Calculated properties

Al3InNPAs2 (Amm2) by PBEsol (remark: doubtful: the cell and its end members may not have kept one structure) → excess enthalpy over a mechanical mixture of Amm2 Al4NPAs2 and Amm2 In4NPAs2 44.80 meV atom⁻¹
YCoNi3Sn (P2/m) by HSE06 (remark: doubtful: a missing or small moment may come from starting with too little spin, or none) → volume per atom 14.9 Å^3/atom
K2LiNbO4 (I-4) by PBEsol → E_f -2.28 eV per atom
Sc2InN3 (P-3m1), -3.6% biaxial strain in the (0001) plane, other dimensions held by PBE0 → theoretical band gap 2.60 eV
CsInO2 (R-3m) by HSE06 → theoretical direct gap Eg,dir 3.616 eV
Pb2Cd2S3Te (Cm), +0.8% uniaxial strain along [010] by PET-MAD-S 1.6 (machine-learned potential) → elastic strain energy 0.293 meV atom⁻¹, uniaxial normal stress (compression negative) 0.443 GPa
BaZrN2 (P4/nmm), at 16 GPa by r²SCAN → relative volume change -11.14 %
TiTa2Nb3 (P4/mmm), +1.5% uniaxial strain along [110] by WC → density of states within about 0.2 eV of the Fermi energy 1.686 states/eV per atom
ZrSe2Cl2 (P-1) by rVV10 → E_f -1.42 eV per atom
CaNbSbO6 (Cm) by r²SCAN (remark: without LO-TO splitting) → highest Γ-point phonon frequency 854 cm⁻¹
sphalerite (ZnS), +2% uniaxial strain along [001] by HISS → theoretical direct gap Eg,dir 3.857 eV [expt.: unstrained ZnS (zincblende, F-43m): band gap 3.54 eV (300 K, direct)]
MgGeP2O8 (C2/m) by LDA (remark: doubtful: it includes the strain energy of another functional's geometry) → E_f -2.50 eV per atom
Mn2C (Pnnm) by PBEsol → volume per atom 9.3 Å^3/atom
CaHfN2 (R-3m) by r²SCAN → density ρ 6.435 g/cc, mean nearest-neighbour distance 2.189 Å, lattice parameter a 3.367 Å, c 19.44 Å, Ca-site bond length averaged over the 2 nearest neighbours 2.181 Å
Nb2TiMo (C2/m) by HSE06 → lowest ω_opt(Γ) (< 0 if imaginary) 114.3 cm⁻¹
Ti4CuAg (Cmmm) by r²SCAN (remark: without LO-TO splitting) → highest Γ-point phonon frequency 304 cm⁻¹
Ba2LaRuO6 (P-1), +0.5% biaxial strain in the (100) plane by HSE06 (remark: not the ground state) → theoretical band gap 2.22 eV
zincblende Si0.5Ge0.5 (F-43m) by vdW-DF3-opt2 → theoretical direct gap Eg,dir 1.386 eV
CaAg2As2 (I4/mmm) by rMGGAC → density of states within about 0.2 eV of the Fermi energy 0.357 states/eV per atom
NaAuICl (R3m) by PBEsol → C44 0.58 GPa
HgZnSeS (Cc) by r²SCAN → average electron effective mass 0.08 m_0
KHI2 (C2/c) by r2SCAN+rVV10 → volume per atom 37.5 Å^3/atom
Mg4PdAl (I422) by PET-OMAD-S (machine-learned potential) → E_f -0.30 eV per atom
LaSF (P-6m2) by PET-MAD-S 1.6 (machine-learned potential) → ΔE relative to P4/nmm 66.86 meV atom⁻¹
RbK3Zn2As2H2 (Pm), -3.6% uniaxial strain along [001] by SevenNet-l3i5+D3(BJ) (machine-learned potential) → elastic strain energy 0.861 meV atom⁻¹, uniaxial normal stress (compression negative) -0.323 GPa
Y2CoGa3 (Cm) by HSE06 → volume per atom 19.0 Å^3/atom
InGa3AlAs5 (Imm2) by PBEsol → polycrystalline longitudinal sound velocity 4.806 km s⁻¹, aggregate shear-wave velocity VS 2.735 km s⁻¹, Debye temperature from elastic wave velocities 314.9 K
Co2AlSi (Fm-3m), +1.6% biaxial strain in the (110) plane by r²SCAN → volume per atom 11.0 Å^3/atom
NbIrCoAl (F-43m) by r²SCAN (remark: without LO-TO splitting) → highest Γ-point phonon frequency 299 cm⁻¹
SrMg2As2O8 (R-3) by PBEsol+D3(BJ) → hole conductivity effective mass (directional harmonic mean) 2.671 m_0
Zn6S3Se2Te (P3m1), -0.75% biaxial strain in the (0001) plane by SevenNet-l3i5+D3(BJ) (machine-learned potential) → lowest ω_opt(Γ) (< 0 if imaginary) 22.45 cm⁻¹
MgCdO2 (R3m), at 8 GPa by PBEsol0 → theoretical direct gap Eg,dir 2.851 eV